| Formula | Space group | System | Theory | Remark | Result |
|---|---|---|---|---|---|
| pristine Rh(111) | - | surface Rh atom (bonded to 9 Rh, and to In of the adsorbate; level with the adsorbate-free surface's top heavy atom; one of 3 alike) beside reacted InCl3 (split into ClIn (on Rh) and 2 × Cl (on Rh)), coverage 1.01 per nm² | RPBE ΔSCF on r2SCAN+rVV10 geometries | its lab check passed, but had no case like this; other products may be lower | core-level Rh 3d5/2 binding energy (from the Fermi level, calibrated to one measured line) 306.82 eV; core-level Rh 3d5/2 binding-energy shift (relative to the substrate's own line) -0.40 eV |
| amorphous Si3N4 surface with 4.3 NH2 nm⁻² and 4.3 NH nm⁻² | - | reaction [C2F3O2]* + HfCl4 → Cl* + [C2F3O2]HfCl3 at a full inhibitor layer of CF3COOH (bound by CF3COOH + NH2* → C2O2F3* + NH3; 3.4 per nm²), less one molecule per cell,, 1.16 nm² cell, gas at 10 Pa | transition-state theory on optB88-vdW//r2SCAN+rVV10 | not checked against measurements; its edge-sharing tetrahedra may be unusually reactive; one patch of a glass that a learned potential made; the slab has a lower form; with estimated vibrations | log10 of the net rate per site in s⁻¹, ignoring competing reactions (150 °C) -11.0; log10 of the net rate per site in s⁻¹, ignoring competing reactions (250 °C) -9.2; log10 of the net rate per site in s⁻¹, ignoring competing reactions (350 °C) -7.9 |
| rhombohedral Bi2Te3 | R-3m | substitutional C impurity at the Te site (CTe), on the 6c site with 3 Bi + 2 Te neighbours at a mean 3.36 Å | G0W0@r2SCAN + r2SCAN+rVV10 relaxation energies | spin-orbit coupling matters here, and is left out; not converged with the cell's size; not checked against measurements | transition level above valence band (-1/-2) 0.35 eV |
| single-atom F adsorbate on the mixed Al+Ni termination of NiAl(110) | - | - | r2SCAN+rVV10//rev-vdW-DF2 | the same calculation in rev-vdW-DF2 missed its lab check on binding energies | harmonic free energy of adsorption at 10 Pa (200 °C) -3.70 eV; harmonic free energy of adsorption at 10 Pa (300 °C) -3.51 eV; harmonic free energy of adsorption at 10 Pa (400 °C) -3.31 eV |
| amorphous In-Ga-Zn oxide (In:Ga:Zn = 3:1:2) | - | O atom (neighbours Ga at 1.85 Å (which has 4 O), In at 2.11 Å (5 O), In at 2.13 Å (6 O)), defect-free, quenched sample 4, 1 eV broadening, energy scale calibrated to ZnO's measured peak | LAK with a full core hole on r2SCAN geometries | such values missed their lab check; a learned potential made the glass | onset of the O K-edge absorption (where the cross-section reaches 0.25 Mb) 531.85 eV; centroid of the O K-edge absorption (over 528 to 548 eV) 538.37 eV; peak energy of the O K-edge absorption (1st of 2 peaks) 534.4 eV; peak energy of the O K-edge absorption (2nd of 2 peaks) 537.3 eV |
| a-InGaZnO (In:Ga:Zn = 2:1:1) | - | In atom (bonded to 4 O; 3.34 Å from the defect) at an O vacancy holding one H (charge +1; as H on metal; the missing O was bonded to 3 In and 1 Zn; nearest metals In at 1.9 Å, In at 2.5 Å, Zn at 2.6 Å, In at 2.7 Å and In at 3.3 Å) | r2SCAN | not checked against measurements; a learned potential made the glass; includes a lasting rearrangement of the glass; without the cell's charged background, about 0.2 eV higher per unit of positive charge; with the core hole its sign may differ | initial-state In 1s binding-energy shift (relative to its element's mean in the defect-free film) 0.56 eV; initial-state In 1s binding-energy shift (relative to the same atom without the defect) 0.11 eV |
| CH2C on Si-terminated TaSi2(10-12) | - | - | optB88-vdW//rev-vdW-DF2 | the same calculation in rev-vdW-DF2 missed its lab check | formation energy (against CH4(g) and H2(g)) 1.81 eV |
| BH3 adsorbed on Ni(111) | - | - | detailed balance with unit sticking on r2SCAN+rVV10//rev-vdW-DF2 | the same calculation in rev-vdW-DF2 missed its lab check on binding energies | log10 of the desorption rate constant in s⁻¹ (200 °C) -10.3; log10 of the desorption rate constant in s⁻¹ (300 °C) -5.6; log10 of the desorption rate constant in s⁻¹ (400 °C) -2.3 |
| gaseous SeEt2 | - | name: diethylselenium | r2SCAN-D4//ωB97X-D3(BJ) | this method's mean absolute error is over its lab check's limit | vertical ionization energy 7.98 eV |
| decomposition of chemisorbed or physisorbed CH3C(O)CHC(CH2)O to surface-bound CH3CCHC(CH2)O and O on Ni/Si-terminated NiSi(111) | - | - | r2SCAN+rVV10//rev-vdW-DF2 | not checked against measurements | reaction energy (each species adsorbed separately) -0.77 eV |
| amorphous In-Ga-Zn oxide (In:Ga:Zn = 1:1:2) | - | H atom (neighbours In at 1.82 Å (which has 4 O), In at 1.87 Å (5 O), Zn at 2.20 Å (4 O); nearest O at 2.36 and 2.46 Å) at interstitial H (charge -1; as H on metal; nearest metals In at 1.8 Å, In at 1.9 Å, Zn at 2.2 Å, Zn at 2.9 Å and Zn at 3.2 Å) | r2SCAN | such values missed their lab check, which had only other elements; a learned potential made the glass; usually not the lowest form at this charge; includes a lasting rearrangement of the glass | quadrupole coupling C_Q of ²H 0.070 MHz; field-gradient asymmetry η 0.35 |
| gas-phase reaction ZnCl(NHtBu) → ZnCl(NH2) + Me2C=CH2 | - | - | r2SCAN-D4//PBE0-D3(BJ) | not checked against measurements | activation enthalpy at 298 K (one step) 254.5 kJ/mol |
| 3-layer stack of InSe in AbbA BccB CbbC stacking | - | sites lettered from the bottom, anions in capitals | rev-vdW-DF2 with spin-orbit coupling | not checked against measurements | valence band maximum relative to the vacuum above (at 0.15 of the way from Γ to K) -5.691 eV; share of the valence band maximum on layer 1 from the bottom 28 %; share of the valence band maximum on layer 2 from the bottom 46 %; share of the valence band maximum on layer 3 from the bottom 26 %; conduction band minimum relative to the vacuum above (at Γ) -4.977 eV; share of the conduction band minimum on layer 1 from the bottom 31 % |
| 4H-SiC | P6_3mc | substitutional Cl impurity at the C site (ClC), on the hexagonal site of C, net spin 0 μB at charge +3 and 1 μB at charge +2, in a metastable form at charge +3 | HISS | such values missed their lab check | relaxation energy (charge +3, from the geometry of charge +2) 0.72 eV; Huang Rhys factor (charge +3, from the geometry of charge +2) 13; effective phonon energy (charge +3, along the +3/+2 configuration coordinate) 52 meV; relaxation energy (charge +2, from the geometry of charge +3) 0.45 eV; Huang Rhys factor (charge +2, from the geometry of charge +3) 7.9; effective phonon energy (charge +2, along the +3/+2 configuration coordinate) 51 meV |
| NiCl2(10-14) | - | reaction Ni* + 2 Cl* + 2 C2H6(g) → Ni vacancy + Ni(C2H5)2(g) + 2 HCl(g) at a top Ni atom (originally bonded to 5 Cl), 1.44 nm² cell | r2SCAN+rVV10 | this method missed its lab check on which materials etch | overall reaction energy per atom removed 6.40 eV |
| O-site F dopant in low-density a-InGaZnO4 (5.24 g/cc) | - | at an O site originally bonded to Ga at 1.82 Å, Zn at 1.90 Å, In at 2.11 Å | HSE06 (relaxed in HSE06) | a learned potential made the glass; not checked against measurements; one site in one model | reaction energy of filling the O vacancy (negative if favourable) (from ½F2, charge 0 when empty and +1 when filled, Fermi level at the conduction band minimum) -4.04 eV; reaction energy of filling the O vacancy (negative if favourable) (from ½F2, charge +2 when empty and +1 when filled, Fermi level at the conduction band minimum) -5.07 eV |
| uncovered (110) surface of TiO2 in the rutile structure | - | etch step *OH + *OH → *O + H2O(g) (H2O forming from OH and a neighbouring OH; once the site has reacted with 2 HF), 1.15 nm² cell | HSE06-D3(BJ)//r2SCAN+rVV10 | not checked against measurements; sensitive to the slab's thickness; the initial surface may have a lower form | activation barrier 1.45 eV; reverse barrier (from the adsorbed products) 0.90 eV |
| an isolated pair of neutral Cd and La atoms | - | lowest electronic state found, spin-unrestricted | scalar-relativistic MP2 | unlike r2SCAN's | net number of unpaired spins (0.6 Å apart) 3; net number of unpaired spins (1 Å apart) 3; net number of unpaired spins (1.5 Å apart) 1; net number of unpaired spins (1.6 Å apart) 1; net number of unpaired spins (1.8 Å apart) 1; net number of unpaired spins (2 Å apart) 1 |
| ZrSi2-type LuGe2 | - | (111) top surface, current in that plane and perpendicular to [10-1], single crystal with fully diffuse surfaces | r2SCAN + a Boltzmann size-effect model | not checked against measurements; its bulk resistivity comes from a calculation that missed its lab check | thin-film resistivity at 295 K (5 nm thick) 72.1 μΩ cm; thin-film resistivity at 295 K (10 nm thick) 58.3 μΩ cm; thin-film resistivity at 295 K (20 nm thick) 51.4 μΩ cm |
| surface reaction Al(C2H5)3Cl* + TiCl3* → Al(C2H5)2Cl* + Ti(C2H5)Cl3* on the Al-terminated γ-TiAl(110) surface | - | - | harmonic transition-state theory on rev-vdW-DF2 | this method missed its lab check on barriers; the barrier may be too low, as DFT didn't follow the whole path | log10 of the forward rate constant in s⁻¹ (200 °C, per site at unit coverages) 9.2; log10 of the forward rate constant in s⁻¹ (300 °C, per site at unit coverages) 9.8; log10 of the forward rate constant in s⁻¹ (400 °C, per site at unit coverages) 10.2; log10 of the backward rate constant in s⁻¹ (300 °C, per site at unit coverages) 4.3 |
| an O vacancy with added F near the interface of amorphous HfO2 on amorphous InGaZn4O7 | - | 6.7 Å into the amorphous InGaZn4O7 from interface 1 | HISS | one site in one model; shallow levels aren't counted | stable charge across the gap of amorphous InGaZn4O7 1 e |
| the reaction ScHBr2* → ScBr2* + H* on Al/Sc-terminated Al3Sc(111) | - | - | harmonic transition-state theory on r2SCAN+rVV10//rev-vdW-DF2 | the same calculation in rev-vdW-DF2 missed its lab check on barriers | log10 of the forward rate constant in s⁻¹ (200 °C) 11.1; log10 of the forward rate constant in s⁻¹ (300 °C) 11.5; log10 of the forward rate constant in s⁻¹ (400 °C) 11.8; log10 of the backward rate constant in s⁻¹ (300 °C, per site at unit coverages) 10.4 |
| gas-phase dissociation TaCl5(NMe3)⁺ (in loosely held pieces) → TaCl5⁺ + NMe3 | - | - | ωB97M-V//ωB97X-D3(BJ) | not checked against measurements | dissociation energy at 0 K 2.97 eV |
| bcc Mo | - | substitutional In impurity (InMo) | RPBE | the same calculation in PBEsol missed its lab check | isotropic principal value of the elastic dipole (positive if it expands the crystal) 6.8 eV |
| gas-phase dissociative electron attachment e⁻ + SbMe2(NHMe) → SbMe(NHMe) + CH3⁻ | - | - | r2SCAN-D4//ωB97X-D3(BJ) | not checked against measurements | thermochemical threshold energy at 0 K 2.33 eV |
| dissociation of SnFI2 into SnI2 and F in the gas phase | - | - | r2SCAN-D4//ωB97X-D3(BJ) | not checked against measurements | bond dissociation energy at 0 K 3.33 eV |
| a-InGaZnO (In:Ga:Zn = 3:1:1) | - | O atom (bonded to 2 In and 1 Zn; 2.70 Å from the defect) at an O vacancy holding two H (charge 0; as two H on metals; the missing O was bonded to 3 In and 1 Ga; nearest metals Ga at 1.8 Å, In at 2.3 Å, In at 2.7 Å, In at 2.7 Å and In at 3.4 Å) | r2SCAN | not checked against measurements; a learned potential made the glass; with the core hole its sign may differ | initial-state O 1s binding-energy shift (relative to its element's mean in the defect-free film) -0.31 eV; initial-state O 1s binding-energy shift (relative to the same atom without the defect) -0.13 eV |
| gaseous dmp⁺ | - | singlet, rearranged, cation of: 3-dimethylaminopropyl radical | ωB97X-D3(BJ) | - | shortest C-C distance 1.528 Å; shortest C-H distance 1.094 Å; shortest C-N distance 1.271 Å |
| gas-phase dissociative electron attachment e⁻ + BH2Et → BHEt + H⁻ | - | - | B2GP-PLYP-D3(BJ)//ωB97X-D3(BJ) | not checked against measurements | thermochemical threshold energy at 0 K 3.85 eV |
| BN | F-43m | O_N at the ISF on the (111) plane, charge +1 | r2SCAN | not checked against measurements | segregation energy (on the site nearest the fault plane, negative if bound, from the side of the polar fault on which the guest's energy is lower) 0.024 eV; segregation energy (on the lowest site near the fault, negative if bound, from the side of the polar fault on which the guest's energy is lower) -0.025 eV |
| neutral Se atom interacting with a neutral Pt atom in vacuum | - | lowest electronic state found, spin-unrestricted | scalar-relativistic r2SCAN | - | net number of unpaired spins (1.5 Å apart) 2; net number of unpaired spins (1.6 Å apart) 2; net number of unpaired spins (1.8 Å apart) 2; net number of unpaired spins (2 Å apart) 2 |
| the reaction SiH2I2* → SiH2I* + I* on Si-terminated tetragonal WSi2(112) | - | - | optB88-vdW//rev-vdW-DF2 | not checked against measurements | reaction energy (each species adsorbed separately) -1.41 eV |